formula; system; method; remark; result
fluorine-on-oxygen substitutional defect in InGaZnO4 (amorphous); nearest neighbors of the original O atom: Ga (1.85 Å), Zn (2.05 Å), In (2.16 Å), In (2.55 Å); HISS; "a learned potential made the glass; not checked against measurements; one site in one model"; transition level below conduction band (+1/-1) -0.50 eV
amorphous GaZnO_x (Ga/Zn = 5/1); "Ga atom (neighbours O at 1.91, 1.95, 2.03 and 2.16 Å; nearest metal Ga at 2.86 Å; 2.02 Å from the defect) with the most spin in its sphere at an O vacancy (charge +1; the missing O was bonded to 2 Ga and 2 Zn; nearest metals Ga at 2.0 Å, Ga at 2.1 Å, Zn at 2.5 Å, Zn at 2.7 Å and Ga at 3.1 Å)"; LAK on r2SCAN geometries; "not checked against measurements; a learned potential made the glass; the isotropic part lacks core polarization; this form is never the stable one in HSE06"; "isotropic ⁶⁹Ga hyperfine coupling 4201 MHz; principal ⁶⁹Ga hyperfine value (smallest in size) 4144 MHz; principal ⁶⁹Ga hyperfine value (middle in size) 4153 MHz; principal ⁶⁹Ga hyperfine value (largest in size) 4305 MHz"
P6₃mc phase of ZnO with 2.08% of its zinc atoms replaced by tin (8.8×10²⁰ cm⁻³); neutral dopants on a regular lattice, r2SCAN cell of the dopant-free crystal, SOC off; TASK on r2SCAN geometries; "not checked against measurements; one dopant per cell can't show mixed charge states"; number of free carriers per dopant in the host's bands 0.00
C at the symmetric tilt GB in hcp Ru with boundary plane (20-21) and tilt axis [1-210]; solute in interstitial positions, 1.39 per nm² of boundary area; r²SCAN; -; "shortest C-Ru distance 2.05 Å; Bader charge of the C solute -0.86 e; expansion normal to the boundary, relative to the clean one 0.06 Å"
interstitial H in amorphous In-Ga-Zn oxide (In:Ga:Zn = 3:2:1); charge -1, with H bonded to In at 1.78 Å, In at 2.17 Å, and 2.21 Å from the nearest O; r²SCAN; "a learned potential made the glass; this method's wavenumbers just missed their lab check"; "highest harmonic wavenumber of H 1602 cm-1; Bader charge of H -0.40 e"
free-standing brookite TiO2(210) slab with 3 cation layers; Miller indices referred to a 9.2 × 5.4 × 5.1 Å cell, clean surface; r2SCAN+rVV10; not checked against measurements; "surface stress along the cell's 5.12 Å edge (positive if tensile) -2.88 N/m; surface stress perpendicular to the cell's 5.12 Å edge (positive if tensile) 0.16 N/m; magnitude of the shear surface stress along the cell's 5.12 Å edge 0.00 N/m"
P42/nmc tetragonal HfO2 containing 18.8% tin on the metal sites; zero stress, one Hf26Sn6O64 special quasirandom structure (SQS); r2SCAN+rVV10; "not checked against measurements; the tetragonal cell is distorted, and is tetragonal only on average"; "shortest edge of the pseudocubic cell 5.054 Å; middle edge of the pseudocubic cell 5.070 Å; longest edge of the pseudocubic cell 5.243 Å"
amorphous InZnO_x (In/Zn = 1/3); "O atom (bonded to 2 In and 1 Zn; to 2 In and 2 Zn without the defect; 1.67 Å from the defect) at interstitial H (charge +1; as a hydroxyl; nearest metals Zn at 2.4 Å, Zn at 2.5 Å, Zn at 2.6 Å, In at 2.7 Å and Zn at 2.8 Å)"; LAK on r2SCAN geometries; "such values missed their lab check; a learned potential made the glass; includes a lasting rearrangement of the glass"; quadrupole coupling C_Q of ¹⁷O -2.97 MHz
MoCl surface species on a Mo5Si3(110) slab with silicon termination; -; rev-vdW-DF2; this method missed its lab check; formation energy (against Mo(s), HCl(g) and H2(g)) -0.59 eV
parallel-stacked bilayer MoSe2 in AbA AbA registry; under a normal load of 2 GPa, stacking sequence read from the bottom, uppercase = anion; HSE06-D3(BJ) on r2SCAN+rVV10 geometries; "not checked against measurements; sensitive to the layer spacing, which this method didn't relax"; energy (enthalpy) relative to AbA BcB stacking 211.97 meV per unit cell
splitting of surface-bound NbH into adsorbed niobium and hydrogen atoms on Si-terminated NbSi2(10-12); -; r2SCAN+rVV10//rev-vdW-DF2; "this method puts whole depositions too far uphill; the surface itself rearranges"; reaction energy (each species adsorbed separately) -0.39 eV
a-InGaZnO (In:Ga:Zn = 3:1:1); "In atom (bonded to 6 O; 3.62 Å from the defect) at an O vacancy holding two H (charge +2; as one H on metal and a hydroxyl; the missing O was bonded to 3 In and 1 Ga; nearest metals Ga at 1.7 Å, In at 2.3 Å, In at 2.6 Å, In at 2.9 Å and In at 3.3 Å)"; r²SCAN; "such values missed their lab check, which had only other elements; a learned potential made the glass"; "quadrupole coupling C_Q of ¹¹⁵In -144 MHz; field-gradient asymmetry η 0.35"
rock salt GaN with Er on 50% of the cation sites; stress-free, one quasi-random Ga24Er24N48 cell; HSE06 on r2SCAN+rVV10 geometries; the same calculation in r2SCAN+rVV10 missed its lab check; energy relative to the wurtzite phase 287.6 meV per formula unit
amorphous InZnO_x (In/Zn = 2/1); Zn atom (bonded to 4 O at 1.91 to 1.98 Å), non-defective cell, melt-quench realization 2; r²SCAN; "such values missed their lab check; a learned potential made the glass"; "quadrupole coupling C_Q of ⁶⁷Zn 12.8 MHz; field-gradient asymmetry η 0.89"
one Co atom on free-standing monolayer h-BN with a six-atom hole (one ring); where it lands; r2SCAN+rVV10; -; "Bader charge of Co 0.78 e; Hirshfeld moment of Co 2.08 μB; net spin moment 1 μB; shortest Co-N distance 1.89 Å"
Sc-doped wurtzite AlN with Sc on 41.7% of cation sites; (0001) film, ε_xx = ε_yy = 0%, single SQS cell (Al28Sc20N48), lowest unconstrained switching pathway found, 48 f.u. switched; r²SCAN; not checked against measurements; switching barrier 55.3 meV per formula unit